{"formula": "orthorhombic Ti2HgSn(110) slab", "sg": "No. 47", "case": "9.7 Å slab", "xc": "r2SCAN meta-GGA", "remark": "doubtful: it includes the strain energy of another functional's geometry", "surface energy [J/m²]": 1.11}